Computed values

At the DFT-r2SCAN level, tetragonal EuHBr in P4/nmm shows an average self-force constant of Eu of 80 N/m, an average self-force constant of H of 44 N/m and an average self-force constant of Br of 53 N/m. At the r2SCAN+rVV10 level, K2Te3 in Pnma shows an average self-force constant of K of 27 N/m and an average self-force constant of Te of 62 N/m. According to r2SCAN+rVV10, rhombohedral HfS2 in R-3m has an average self-force constant of Hf of 189 N/m and an average self-force constant of S of 140 N/m. According to DFT-r2SCAN, hexagonal GaMnNd3S7 in P6_3 has an average self-force constant of Nd of 117 N/m, an average self-force constant of Mn of 75 N/m, an average self-force constant of Ga of 193 N/m and an average self-force constant of S of 114 N/m. According to r2SCAN+rVV10, tetragonal Ga2ZnTe4 in I-42m has an average self-force constant of Zn of 87 N/m, an average self-force constant of Ga of 123 N/m and an average self-force constant of Te of 112 N/m. According to DFT-r2SCAN, Sr2SmSbO6 in P21/c has an average self-force constant of Sr of 105 N/m, an average self-force constant of Sm of 260 N/m, an average self-force constant of Sb of 577 N/m and an average self-force constant of O of 178 N/m. According to r2SCAN+rVV10, rhombohedral LaRbSeS in R3m has an average self-force constant of Rb of 34 N/m, an average self-force constant of La of 119 N/m, an average self-force constant of Se of 75 N/m and an average self-force constant of S of 72 N/m. At the DFT-r2SCAN level, monoclinic Rb2(NH3)2C2 in C2/m shows an average self-force constant of Rb of 30 N/m, an average self-force constant of C of 440 N/m, an average self-force constant of N of 706 N/m and an average self-force constant of H of 246 N/m. According to DFT-r2SCAN, monoclinic W2BiKO8 in C2/c has an average self-force constant of K of 29 N/m, an average self-force constant of Bi of 152 N/m, an average self-force constant of W of 796 N/m and an average self-force constant of O of 240 N/m. According to r2SCAN+U, orthorhombic Fe4CaO6 in Cmcm has an average self-force constant of Ca of 145 N/m, an average self-force constant of Fe of 191 N/m and an average self-force constant of O of 160 N/m. According to DFT-r2SCAN, Rb3ZnH5 in I4/mcm has an average self-force constant of Rb of 27 N/m, an average self-force constant of Zn of 166 N/m and an average self-force constant of H of 50 N/m. At the DFT-r2SCAN level, orthorhombic PdZrSi in Pnma shows an average self-force constant of Zr of 177 N/m, an average self-force constant of Pd of 146 N/m and an average self-force constant of Si of 174 N/m. At the DFT-r2SCAN level, monoclinic Al3Mo in C2/m shows an average self-force constant of Mo of 256 N/m and an average self-force constant of Al of 148 N/m. At the DFT-r2SCAN level, orthorhombic Ba5B3O9F in Pnma shows an average self-force constant of Ba of 109 N/m, an average self-force constant of B of 601 N/m, an average self-force constant of O of 269 N/m and an average self-force constant of F of 47 N/m. According to r2SCAN+U+rVV10, alpha-VTeO4 in P21/c has an average self-force constant of V of 539 N/m, an average self-force constant of Te of 407 N/m and an average self-force constant of O of 243 N/m. According to DFT-r2SCAN, tetragonal CuSr2O2F2 in I4/mmm has an average self-force constant of Sr of 135 N/m, an average self-force constant of Cu of 181 N/m, an average self-force constant of O of 118 N/m and an average self-force constant of F of 82 N/m. At the DFT-r2SCAN level, hexagonal IrBa2O6 in P6_3mc shows an average self-force constant of Ba of 72 N/m, an average self-force constant of Ir of 799 N/m and an average self-force constant of O of 177 N/m. At the DFT-r2SCAN level, LiH2PO3 in Pna21 shows an average self-force constant of Li of 75 N/m, an average self-force constant of H of 172 N/m, an average self-force constant of P of 1002 N/m and an average self-force constant of O of 385 N/m. According to DFT-r2SCAN, hexagonal FeScGe in P-62m has an average self-force constant of Sc of 117 N/m, an average self-force constant of Fe of 120 N/m and an average self-force constant of Ge of 154 N/m. At the DFT-r2SCAN level, orthorhombic Na3B20 in Cmmm shows an average self-force constant of Na of 38 N/m and an average self-force constant of B of 342 N/m. According to r2SCAN+rVV10, rhombohedral NdTlSe2 in R-3m has an average self-force constant of Tl of 25 N/m, an average self-force constant of Nd of 111 N/m and an average self-force constant of Se of 76 N/m. According to DFT-r2SCAN, monoclinic VAgAsO6 in C2/c has an average self-force constant of Ag of 158 N/m, an average self-force constant of V of 395 N/m, an average self-force constant of As of 485 N/m and an average self-force constant of O of 241 N/m. At the r2SCAN+U level, RbW3Cl9 in P-3 shows an average self-force constant of Rb of 15 N/m, an average self-force constant of W of 266 N/m and an average self-force constant of Cl of 104 N/m. At the r2SCAN+rVV10 level, hexagonal MgSe in P6_3/m shows an average self-force constant of Mg of 99 N/m and an average self-force constant of Se of 109 N/m. At the r2SCAN+rVV10 level, monoclinic Cs2SiS3 in C2/m shows an average self-force constant of Cs of 29 N/m, an average self-force constant of Si of 305 N/m and an average self-force constant of S of 133 N/m. According to r2SCAN+rVV10, rhombohedral Bi10Te3 in R-3m has an average self-force constant of Bi of 79 N/m and an average self-force constant of Te of 61 N/m. At the DFT-r2SCAN level, tetragonal TaO5P in P4/n shows an average self-force constant of Ta of 603 N/m, an average self-force constant of P of 1006 N/m and an average self-force constant of O of 355 N/m. According to DFT-r2SCAN, tetragonal NbAs in I4_1md has an average self-force constant of Nb of 240 N/m and an average self-force constant of As of 206 N/m. At the DFT-r2SCAN level, cubic Rb2GeF6 in Fm-3m shows an average self-force constant of Rb of 34 N/m, an average self-force constant of Ge of 623 N/m and an average self-force constant of F of 145 N/m. According to DFT-r2SCAN, ZnAs2 in P21/c has an average self-force constant of Zn of 104 N/m and an average self-force constant of As of 171 N/m. At the DFT-r2SCAN level, monoclinic CaSbF5 in P2_1/c shows an average self-force constant of Ca of 113 N/m, an average self-force constant of Sb of 304 N/m and an average self-force constant of F of 99 N/m. At the r2SCAN+rVV10 level, monoclinic C4H14O6P2Sn in P2_1/c shows an average self-force constant of Sn of 326 N/m, an average self-force constant of H of 216 N/m, an average self-force constant of C of 769 N/m, an average self-force constant of P of 980 N/m and an average self-force constant of O of 369 N/m.